Simulation summary

At the r2SCAN+rVV10 level, BaSr2Al2Sb4 [C2/m] (remark: metallic, and in good metals electrons carry most of the heat) shows a ratio of bulk to shear moduli (K/G) of 1.90, a longitudinal sound velocity v_L of 3.49 km/s, a transverse wave speed c_T of 1.94 km/s, an average elastic wave velocity v_m of 2.16 km/s, a characteristic Debye temperature Θ of 201 K and an amorphous limit of the lattice thermal conductivity of 0.40 W/m-K.
According to r²SCAN, Tb2Fe2Si2C [C2/m] has a Fe–C nearest-neighbor distance of 1.79 Å, a Fe–Si nearest-neighbor distance of 2.30 Å and a Tb–C nearest-neighbor distance of 2.58 Å.
According to r²SCAN, Au2PdSn [I-4m2] has a mean interband ε″ (800–2500 nm) of 28.
At the HSE level, C16H21N3 [Cc] shows a calculated band gap of 4.30 eV.